Computed values

Calculations on (cyclopentadienyl)indium adsorbed on a full inhibitor layer of (dimethylamino)trimethylsilane (bound by SiMe3(NMe2) + H* → SiC3H9* + C2H7N; 2.8 per nm²) on amorphous SiO2 with 4.1×10¹⁴ OH/cm² (1.45 nm² cell) with transition-state theory on optB88-vdW//r2SCAN+rVV10 (remark: not checked against measurements; one patch of a glass that a learned potential made; the slab has a lower form; with estimated vibrations) yield an Arrhenius parameter Ea of molecular desorption at 250 °C of 0.47 eV, a decadic logarithm of the molecular desorption rate constant in s⁻¹ at 150 °C of 10.5, a decadic logarithm of the molecular desorption rate constant in s⁻¹ at 250 °C of 11.6 and a decadic logarithm of the molecular desorption rate constant in s⁻¹ at 350 °C of 12.3.
Calculations on butanethiol adsorbed on β-Si3N4(0001) surface terminated with 6.0 Si-H and 6.0 NH groups per nm² (1.50 nm² cell) with transition-state theory on HSE06-D3(BJ)//r2SCAN+rVV10 (remark: not checked against measurements) yield an Arrhenius parameter Ea of molecular desorption at 250 °C of 0.56 eV, a decadic logarithm of the molecular desorption rate constant in s⁻¹ at 150 °C of 9.9, a decadic logarithm of the molecular desorption rate constant in s⁻¹ at 250 °C of 11.2, a decadic logarithm of the molecular desorption rate constant in s⁻¹ at 350 °C of 12.1 and a decadic logarithm of the molecular desorption rate constant in s⁻¹ at 450 °C of 12.7.